compound  case  functional  remark  result
three-step thermal ALD cycle Ru(Me-amd)2(CO)2 → O2 → CH3OH depositing Ru on Ru(0001)  doses: 10 Pa for 2 s then 100 Pa for 10 s then 100 Pa for 10 s, with 5 s purges, Me-amd: N,N'-dimethylacetamidinate  a mean-field microkinetic model on optB88-vdW//rev-vdW-DF2 (worse than guessing on published processes)  this model missed its lab check; the precursor already loosens a ligand as it lands; the model has no sink for the precursor's carbon, so any that stays limits growth; self-limited growth  net Ru loading per cycle at T = 400 °C 2.5 atoms/nm²
thermal ALD of RuAl on Al-terminated RuAl(100) from RuCp2, then AlH(CH3)2  doses: 10 Pa for 2 s then 100 Pa for 10 s, with 5 s purges  a mean-field microkinetic model on rev-vdW-DF2 (worse than guessing on published processes)  this model missed its lab check; the model has no sink for the precursor's carbon, so any that stays limits growth; the cycles deposit an excess of the co-reactant's metal, with solid C favoured; the co-reactant alone keeps depositing its own metal  net Ru loading per cycle at T = 300 °C 0.016 atoms/nm²